Simulation summary

| Compound | System | Method | Remark | Result |
|---|---|---|---|---|
| 4H-silicon carbide | phosphorus–vacancy defect pair (P_Si–V_C), ground-state configuration in each charge state | r²SCAN | not checked against measurements | relaxation volume (charge -1, Fermi level at the valence band top) -2.0 Å³; relaxation volume (charge -1, Fermi level at the conduction band bottom) -2.4 Å³; slope of the formation energy with tensile biaxial strain in the (001) plane (charge -1, Fermi level at the valence band top) 138 meV/%; slope of the formation energy with tensile strain under uniaxial stress along [100] (charge -1, Fermi level at the valence band top, minimum over orientations) -76 meV/%; slope of the formation energy with tensile strain under uniaxial stress along [100] (charge -1, Fermi level at the valence band top, maximum over orientations) 176 meV/% |
| bare W(110) | C atom (bonded to 3 H and Si; one of 3 alike) of intact adsorbed SiMe3Cl, coverage 0.88 per nm² | r2SCAN ΔSCF on r2SCAN+rVV10 geometries | not checked against measurements; at best metastable, as a reacted form is lower | core-level C 1s binding-energy shift (relative to C bonded to 3 H and Si in gaseous SiMe3Cl, after adding the adsorbate-free surface's work function) -0.85 eV; initial-state part of the C 1s shift (relative to C bonded to 3 H and Si in gaseous SiMe3Cl, after adding the adsorbate-free surface's work function) 1.24 eV; final-state (screening) part of the C 1s shift (relative to C bonded to 3 H and Si in gaseous SiMe3Cl, after adding the adsorbate-free surface's work function) -2.09 eV |
| aluminum nitride | carbon interstitial (C_i), spin magnetic moments of 1 and 2 μB in charge states +1 and 0, respectively | HSE06 + one-dimensional multiphonon theory | the spin is unsure; from an extrapolated curve; depends on where the coupling is taken; such values missed their lab check badly, and real capture can be far faster | direct multiphonon capture cross-section at 300 K (hole capture at charge 0) 1.8e-21 cm²; direct multiphonon capture cross-section at 150 K (hole capture at charge 0) 1.1e-21 cm²; direct multiphonon capture cross-section at 450 K (hole capture at charge 0) 5.1e-21 cm²; direct multiphonon capture coefficient at 300 K (hole capture at charge 0) 1.7e-14 cm³/s; activation energy of the capture cross-section near 300 K (hole capture at charge 0) 0.05 eV |
| bare Mo(110) | surface Mo atom (bonded to 10 Mo, and to O of the adsorbate; 0.1 Å above the adsorbate-free surface's top heavy atom; one of 3 alike) beside the adsorbed product of the step OH* → O* + H* (earlier: OH is adsorbed alone), coverage 0.89 per nm² | r2SCAN on r2SCAN+rVV10 geometries | the product may have lower forms | Bader charge of Mo (ground state) 0.31 e; Bader charge of Mo (with the core hole, counting its charge) -0.12 e; range of the initial-state Mo 3d5/2 shifts over the like atoms (highest less lowest) 0.23 eV |